Compound & System & Method & Remark & Result \\
\hline
bare Cu(111) slab & reaction SiMe2(nOct)(NMe2) → SiMe2(nOct)* + NMe2* (SiMe2(nOct)(NMe2) = (dimethylamino)dimethyl(octyl)silane), 1.48 nm² surface unit cell, gas-phase pressure of 10 Pa & transition-state theory on r2SCAN+rVV10 & this method missed its lab check on sticking probabilities; crowded by its periodic images; with estimated vibrations & log10 of the pre-exponential factor for the reaction from the adsorbed state in s⁻¹ at 250 °C 12.1; log10 of the rate constant from the adsorbed state in s⁻¹ at 250 °C -5.1 \\
bare W(110) slab & reaction MoCp2H2 → C10H11Mo* + H* (by C-H scission; MoCp2H2 = bis(cyclopentadienyl)dihydridomolybdenum) at a full inhibitor layer of butanethiol (bound by BuSH → C4H9* + S* + ½ H2; 2.7 per nm²), 1.48 nm² surface unit cell, gas-phase pressure of 10 Pa & transition-state theory on r2SCAN+rVV10 & not checked against measurements; from a constrained structure, not a true saddle; the inhibitors move aside, over an unknown barrier; the top may be a constrained point on the way into the layer; with estimated vibrations & log10 of the pre-exponential factor for the reaction from the adsorbed state in s⁻¹ at 250 °C 12.1; log10 of the rate constant from the adsorbed state in s⁻¹ at 250 °C 1.0 \\
Ru(0001), with a quarter layer of O in hcp hollows (2×2) & reaction RuCp2 → Ru(C5H5)* + C5H5* (RuCp2 = bis(cyclopentadienyl)ruthenium), 1.01 nm² cell, gas at 10 Pa & transition-state theory on r2SCAN+rVV10 & this method missed its lab check on sticking probabilities; the saddle covers only part of the step; with estimated vibrations & log10 of the pre-exponential factor for the reaction from the adsorbed state in s⁻¹ at 250 °C 13.0; log10 of the rate constant from the adsorbed state in s⁻¹ at 250 °C 5.8 \\
a-HfO2 with a surface OH coverage of 6.7 per nm² & reaction Ru(PhEt)(Et-chd) → Ru(PhEt)* + Et-chd (Ru(PhEt)(Et-chd) = (1-ethyl-1,4-cyclohexadiene)(ethylbenzene)ruthenium), 1.19 nm² surface unit cell, gas-phase pressure of 10 Pa & transition-state theory on r2SCAN+rVV10 & this method missed its lab check on sticking probabilities; a higher saddle may lie on the way; a lower path may exist; a structure isn't fully relaxed; crowded by its periodic images; one patch of a glass that a learned potential made; the saddle may be that of another motion; with estimated vibrations & log10 of the pre-exponential factor for the reaction from the adsorbed state in s⁻¹ at 250 °C 12.2; log10 of the rate constant from the adsorbed state in s⁻¹ at 250 °C -12.4 \\
methylated amorphous SiO2 (a model of SiOCH), with 2.8 Si-CH3 and 1.4 OH per nm² & reaction [C4H12NSi]* + Ru(PhEt)(Et-chd) → [C4H12NSi]Ru(PhEt)* + Et-chd (Ru(PhEt)(Et-chd) = (1-ethyl-1,4-cyclohexadiene)(ethylbenzene)ruthenium) at a full inhibitor layer of bis(dimethylamino)dimethylsilane (bound by SiMe2(NMe2)2 + H* → SiC4H12N* + C2H7N; 0.7 per nm²), 1.45 nm² cell, gas at 10 Pa & transition-state theory on r2SCAN+rVV10 & not checked against measurements; from a constrained structure, not a true saddle; one patch of a glass that a learned potential made; the slab may have a lower form; with estimated vibrations & log10 of the pre-exponential factor for the reaction from the adsorbed state in s⁻¹ at 250 °C 12.6; log10 of the rate constant from the adsorbed state in s⁻¹ at 250 °C -14.9 \\
bare Mo(110) slab & reaction [S]* + Mo(CO)6 → [S]Mo(CO)5* + CO at a full inhibitor layer of hexanethiol (bound by HexSH → C6H13* + S* + ½ H2; 2.6 per nm²), 1.54 nm² surface unit cell, gas-phase pressure of 10 Pa & transition-state theory on r2SCAN+rVV10 & not checked against measurements; an unconfirmed saddle; with estimated vibrations & log10 of the pre-exponential factor for the reaction from the adsorbed state in s⁻¹ at 250 °C 10.4; log10 of the rate constant from the adsorbed state in s⁻¹ at 250 °C 1.3 \\
clean TiN(100) surface & reaction MoO2Cl2 → MoO2Cl* + Cl* at a full inhibitor layer of 1,2,4-triazole (bound by triazole → C2H2N3* + ½ H2; 5.6 per nm²), less one molecule per cell,, 1.78 nm² surface unit cell, gas-phase pressure of 10 Pa & transition-state theory on r2SCAN+rVV10 & not checked against measurements; its electronic state is in doubt; with estimated vibrations & log10 of the pre-exponential factor for the reaction from the adsorbed state in s⁻¹ at 400 °C 13.2; log10 of the rate constant from the adsorbed state in s⁻¹ at 400 °C 6.6 \\
a-InGaZnO4 with a surface OH coverage of 6.9 per nm² & reaction O-[C3H9Si]* + MoO2Cl2 → O-MoO2Cl* + [C3H9Si]Cl at a full inhibitor layer of (dimethylamino)trimethylsilane (bound by SiMe3(NMe2) + H* → SiC3H9* + C2H7N; 3.4 per nm²), less one molecule per cell,, 1.16 nm² surface unit cell, gas-phase pressure of 10 Pa & transition-state theory on r2SCAN+rVV10 & not checked against measurements; an unconfirmed saddle; one patch of a glass that a learned potential made; other bonds change too; the slab has a lower form; with estimated vibrations & log10 of the pre-exponential factor for the reaction from the adsorbed state in s⁻¹ at 400 °C 13.2; log10 of the rate constant from the adsorbed state in s⁻¹ at 400 °C -0.6 \\
a-TiO2 with a surface OH coverage of 4.1 per nm² & reaction [C4H10O3P]H* + Hf(NMe2)4 → [C4H10O3P]Hf(NMe2)3* + HNMe2 (Hf(NMe2)4 = tetrakis(dimethylamido)hafnium) at a full inhibitor layer of butylphosphonic acid (bound by BuPO3H2 + OH* → PC4H10O3* + H2O; 3.4 per nm²), 1.46 nm² surface unit cell, gas-phase pressure of 10 Pa & transition-state theory on r2SCAN+rVV10 & not checked against measurements; from a constrained structure, not a true saddle; one patch of a glass that a learned potential made; with estimated vibrations & log10 of the pre-exponential factor for the reaction from the adsorbed state in s⁻¹ at 250 °C 9.2; log10 of the rate constant from the adsorbed state in s⁻¹ at 250 °C 10.3; base-10 logarithm of the reverse rate coefficient in s⁻¹ at 250 °C 4.3; log10 of the reactive sticking coefficient at 250 °C -0.4 \\
amorphous Si3N4 surface with 4.3 NH2 nm⁻² and 4.3 NH nm⁻² & reaction [C2F3O2]* + Ru(EtCp)2 → EtCp* + [C2F3O2]Ru(EtCp) (Ru(EtCp)2 = bis(ethylcyclopentadienyl)ruthenium) at a full inhibitor layer of CF3COOH (bound by CF3COOH + NH2* → C2O2F3* + NH3; 3.4 per nm²), 1.16 nm² surface unit cell, gas-phase pressure of 10 Pa & transition-state theory on r2SCAN+rVV10 & not checked against measurements; a structure isn't fully relaxed; from a constrained structure, not a true saddle; its edge-sharing tetrahedra may be unusually reactive; one patch of a glass that a learned potential made; other bonds change too; the slab has a lower form; with estimated vibrations & log10 of the pre-exponential factor for the reaction from the adsorbed state in s⁻¹ at 250 °C 12.9; log10 of the rate constant from the adsorbed state in s⁻¹ at 250 °C -42.5 \\
bare CoSi2(111), ending in a Si-Co-Si trilayer & reaction MoO2Cl2 → MoOCl2* + O*, 1.10 nm² cell, gas at 10 Pa & transition-state theory on r2SCAN+rVV10 & this method missed its lab check on sticking probabilities; a higher saddle may lie on the way; other bonds change too; the adsorbed molecule has a nearly broken bond; with estimated vibrations & log10 of the pre-exponential factor for the reaction from the adsorbed state in s⁻¹ at 250 °C 12.6; log10 of the rate constant from the adsorbed state in s⁻¹ at 250 °C 3.2 \\
OH-covered Cu2O(100) (5.6 bridging OH per nm²), a model for native Cu oxide & reaction Hf(NMe2)4 → Hf(NMe2)3* + NMe2* (Hf(NMe2)4 = tetrakis(dimethylamido)hafnium) at a full inhibitor layer of ethanol (bound by EtOH + OH* → C2H5O* + H2O; 5.6 per nm²), 1.43 nm² surface unit cell, gas-phase pressure of 10 Pa & transition-state theory on r2SCAN+rVV10 & not checked against measurements; a surface atom is drawn up, over an unknown barrier; from a constrained structure, not a true saddle; with estimated vibrations & log10 of the pre-exponential factor for the reaction from the adsorbed state in s⁻¹ at 250 °C 9.9; log10 of the rate constant from the adsorbed state in s⁻¹ at 250 °C -29.8 \\